Calculated properties

Hg3BeS2Se2 (Cmm2) / PET-MAD-S 1.6 (machine-learned potential) / bulk modulus K: 58 GPa
orthorhombic ScIn2Te4 (Imma, no. 74) / SevenNet-l3i5 (machine-learned potential) / bulk modulus K: 29 GPa
hexagonal KLuTe2 (P63/mmc, no. 194) / CAM-B3LYP+SOC / bulk modulus K: 30 GPa
rhombohedral In4GaN5 (R-3m, no. 166) / MACE-MPA-0 (machine-learned potential) / bulk modulus K: 177 GPa
tetragonal BaLaAlO4 (I4mm, no. 107) / PET-OMat-S (machine-learned potential) / bulk modulus K: 131 GPa
B19 MoIr / GGA-PBEsol / bulk modulus K: 340 GPa
monoclinic Cd3Hg3TeS3Se2 (Cm, no. 8) / SevenNet-l3i5 (machine-learned potential) / bulk modulus K: 46 GPa
monoclinic PtSn3S6Se2 (C2, no. 5) / SevenNet-l3i5 (machine-learned potential) / bulk modulus K: 34 GPa